When a 2D sheet of monoclinic SnZrTe4 (space group P2/m) (layer count 1) is calculated with PBE+D3(BJ) (remark: doubtful), the mean density of states in a window of roughly ±0.2 eV centred on E_F is 0.328 states/eV per atom.
When the (010) surface of CoNiSi2 (space group Pmn21) (15.4 Å film) is calculated with LDA, the mean density of states in a window of roughly ±0.2 eV centred on E_F is 0.553 states/eV per atom.
When the (110) surface of RuIrGeSi (space group P4mm) (8.2 Å film) is calculated with r2SCAN, the mean density of states in a window of roughly ±0.2 eV centred on E_F is 0.525 states/eV per atom.
We ran PBE on tetragonal Pd2CaAs2 (space group I4/mmm) and found that its mean density of states in a window of roughly ±0.2 eV centred on E_F is 0.391 states/eV per atom.
We ran r²SCAN+rVV10 on a 2D sheet of orthorhombic WNbS4 (space group Pmma) (layer count 1) and found that its mean density of states in a window of roughly ±0.2 eV centred on E_F is 0.406 states/eV per atom.
When a hexagonal VSi2(0001) slab (12.6 Å thick) is calculated with BLYP, the mean density of states in a window of roughly ±0.2 eV centred on E_F is 0.601 states/eV per atom, the spin polarization near the Fermi level is -6.49 % and the largest atomic spin magnetic moment is 1.115 μ_B.
When an orthorhombic CrCuF4(100) slab (space group Cmmm) (6.8 Å thick) is calculated with PBE, the mean density of states in a window of roughly ±0.2 eV centred on E_F is 0.639 states/eV per atom, the spin polarization near the Fermi level is 43.84 % and the largest atomic spin magnetic moment is 2.817 μ_B.
We ran vdW-DF-cx on a tetragonal ZrCo2Si2(100) slab (space group I4/mmm) (7.4 Å thick) and found that its mean density of states in a window of roughly ±0.2 eV centred on E_F is 0.991 states/eV per atom.
When LaAlGe (space group I41md) is calculated with revPBE (remark: doubtful), the mean density of states in a window of roughly ±0.2 eV centred on E_F is 0.226 states/eV per atom.
When the (110) surface of Co (space group Fm-3m) (6.2 Å film) is calculated with LDA, the mean density of states in a window of roughly ±0.2 eV centred on E_F is 1.289 states/eV per atom, the spin polarization near the Fermi level is -75.21 % and the largest atomic spin magnetic moment is 1.818 μ_B.
We ran LDA on B2 W0.5Mo0.5 and found that its mean density of states in a window of roughly ±0.2 eV centred on E_F is 0.503 states/eV per atom and its average Fermi velocity is 6.347 10⁵ m/s.
When tetragonal MoW2 (space group I4/mmm) is calculated with PBE, the mean density of states in a window of roughly ±0.2 eV centred on E_F is 0.512 states/eV per atom.
We ran LDA on the (111) surface of delta-TiH2 (space group Fm-3m) (7.7 Å film) and found that its mean density of states in a window of roughly ±0.2 eV centred on E_F is 0.793 states/eV per atom.
When an orthorhombic SnCuAg2(100) slab (space group Pmn21) (4.6 Å thick) is calculated with vdW-DF (remark: doubtful), the mean density of states in a window of roughly ±0.2 eV centred on E_F is 0.499 states/eV per atom.
We ran vdW-DF-cx on the (110) surface of Hf2TiC3 (space group I4/mmm) (11.3 Å film) and found that its mean density of states in a window of roughly ±0.2 eV centred on E_F is 0.153 states/eV per atom.
When a tetragonal ordered Hf0.5Ti0.5C(110) slab (space group P4/mmm) (8.9 Å thick) is calculated with PBE, the mean density of states in a window of roughly ±0.2 eV centred on E_F is 0.165 states/eV per atom.